According to DFT (r2SCAN), Zr2InSb2 in P4/mbm has a formation energy per atom of -0.6 eV per atom.

According to r2SCAN+rVV10, Na2CuSnSe4 in I-4, no. 82 has a formation energy per atom of -0.7 eV per atom.

According to r2SCAN+U+rVV10, Cs2CaFeI6 in C2/m, no. 12 has a formation energy per atom of -1.4 eV per atom.

At the DFT (r2SCAN) level, TiPt2Zn3 in C2/m shows a formation energy per atom of -0.6 eV per atom.